1. GeSe2 (amorphous), reaction Ge-Se + HCl → Ge-Cl + H-Se of one molecule with one Ge-Se bond, single reaction site picked for a low TS: breaking bond 2.5 Å, first shell of attacked Ge 3 Se, first shell of leaving Se 2 Ge, angle at leaving atom 93°: PBE0-D3(BJ) on r²SCAN+rVV10 geometries (remark: a learned potential made the glass) calculated gamma-point energy gap of the simulation cell before exposure to the molecule 2.39 eV, calculated zone-centre energy gap of the cell before the neighbouring molecule reacts 2.39 eV, calculated band gap E_g at Γ for the transition structure 2.62 eV, calculated cell bandgap at the Γ point after the reaction 2.43 eV
2. MgSiO3 (amorphous), reaction Si-O + HCl → Si-Cl + H-O of one molecule with one Si-O bond, one representative site: d(Si–O) = 1.73 Å, attacked Si neighbors 4 O, leaving O neighbors 2 Si + 1 Mg, ∠Si–O–X = 120°, 132° from this bond: PBE0-D3(BJ) on r²SCAN+rVV10 geometries (remark: a learned potential made the glass; the molecule falls apart with no barrier) calculated cell bandgap at the Γ point after the reaction 6.24 eV
3. Zr2Al2O7 (amorphous), reaction Zr-O + HBr → Zr-Br + H-O of one molecule with one Zr-O bond, single typical site, bond length 2.19 Å, first shell of target Zr: 7 O, of leaving O: 1 Al and 3 Zr, angles to the bond at O: 101°, 105°, 114°: PBE0-D3(BJ) on r²SCAN+rVV10 geometries (remark: a learned potential made the glass) calculated gamma-point energy gap of the simulation cell before exposure to the molecule 6.10 eV, calculated zone-centre energy gap of the cell before the neighbouring molecule reacts 5.62 eV